| crystal | space group | method | result |
|---|---|---|---|
| La2 S4 Zn1 | No. 11 | DFT-r2SCAN | electron mass 9° off the a-axis 0.44 m₀; effective electron mass at 9° to the ab-plane normal 0.47 m₀; effective mass of electrons along the crystallographic b axis 0.55 m₀ |
| Al1 Ge3 La2 Zn4 | No. 115 | DFT-r2SCAN | average atomic basin volume of lanthanum from Bader analysis 22.9 Å^3; average atomic basin volume of zinc from Bader analysis 16.9 Å^3; average atomic basin volume of aluminum from Bader analysis 15.0 Å^3; average atomic basin volume of germanium from Bader analysis 22.8 Å^3 |
| Al1 In1 V4 | No. 123 | DFT-r2SCAN | ρ 6.27 g/cm3 |
| Na15 Sn4 | No. 220 | DFT-r2SCAN | interband imaginary permittivity ε″ at 3 eV 9.4; interband imaginary permittivity ε″ at 5 eV 2.0 |